Computed values

Calculations on a neutral Sn self-interstitial in trigonal Ag<sub>9</sub>Ga<sub>2</sub>Sn (P-3) (36-atom cell) with r²SCAN (remark: doubtful: the cell, or its vacuum, may be too small for this result) yield a largest shift of a host atom of 1.492 Å.
Calculations on neutral N at an interstitial site in murashkoite (FeP) (32-atom cell) with GGA-PBEsol yield a largest shift of a host atom of 0.524 Å.
Calculations on neutral Li at an interstitial site in monoclinic ordered Sn<sub>0.1</sub>Si<sub>0.4</sub>Ge<sub>0.5</sub> (Cm) (30-atom cell) with GGA-PBE yield a largest shift of a host atom of 0.096 Å.
Calculations on neutral O at an interstitial site in osbornite (TiN) (32-atom cell) with GGA-PBEsol yield a largest shift of a host atom of 0.287 Å.
Calculations on a neutral S self-interstitial in trigonal ordered MoS<sub>0.5</sub>Se<sub>1.5</sub> (P3m1) (24-atom cell) with rev-vdW-DF2 yield a largest shift of a host atom of 1.486 Å.
Calculations on neutral Li at an interstitial site in rhombohedral InGaZnO<sub>4</sub> (R3m) (28-atom cell) with GGA-PBEsol yield a largest shift of a host atom of 0.112 Å.
With GGA-PBEsol, we obtain for a neutral Si interstitial in Ge3Si (R3m) (28-atom cell) (remark: doubtful: the result may have an error that comes from the set-up or the analysis) a largest shift of a host atom of 2.344 Å.
Calculations on a neutral S self-interstitial in rhombohedral MnS (R-3m) (28-atom cell) with GGA-PBEsol yield a largest shift of a host atom of 0.978 Å.
With GGA-PBEsol, we obtain for a neutral W self-interstitial in wolframite-type ZnWO<sub>4</sub> (24-atom cell) a largest shift of a host atom of 2.514 Å.
With GGA-PBE, we obtain for neutral H at an interstitial site in c-Si (32-atom cell) a largest shift of a host atom of 0.436 Å.
Calculations on a neutral In self-interstitial in CuPt-ordered In<sub>0.5</sub>Ga<sub>0.5</sub>As (R3m) (28-atom cell) with GGA-PBEsol yield a largest shift of a host atom of 1.593 Å.
With GGA-PBEsol, we obtain for a neutral vacant O site (site 2 of 2) in tetragonal ordered Hf<sub>0.25</sub>Zr<sub>0.25</sub>Ti<sub>0.5</sub>O<sub>2</sub> (I-4) (24-atom cell) a largest shift of a host atom of 0.239 Å.
With GGA-PBEsol, we obtain for a neutral Cd self-interstitial in hexagonal Sc<sub>6</sub>CdIn (P-6m2) (24-atom cell) a largest shift of a host atom of 1.533 Å.
Calculations on neutral H at an interstitial site in tetragonal LaCoSi (P4/nmm) (24-atom cell) with GGA-PBEsol yield a largest shift of a host atom of 0.051 Å.
Calculations on a neutral Pt self-interstitial in trigonal PtCuAl<sub>3</sub> (P-3m1) (30-atom cell) with GGA-PBE yield a largest shift of a host atom of 2.851 Å.
With GGA-PBEsol, we obtain for neutral Li at an interstitial site in cubic Ge<sub>3</sub>N<sub>4</sub> (I-43d) (28-atom cell) a largest shift of a host atom of 0.215 Å.